orthorhombic aluminum gallium nitride AlGa₃N₄ (Amm2) / HSE06 / density 5.223 g/cm³ / mean distance to the nearest neighbour 1.902 Å / lattice constant a 3.161 Å / lattice constant b 7.716 Å / lattice constant c 7.618 Å / mean distance from the Ga site to its 4 nearest neighbours 1.945 Å